crystal  symmetry  theory  ρ_calc [g/cm^3]  formation energy with respect to competing phases [meV atom⁻¹]  energy of cohesion [eV/atom]  N(EF) [per eV per atom]
AgHg3  Pm-3m  r2SCAN meta-GGA  13.46  101  0.96  0.34
MgAl3  P3m1  r2SCAN meta-GGA  2.43  46  3.08  0.35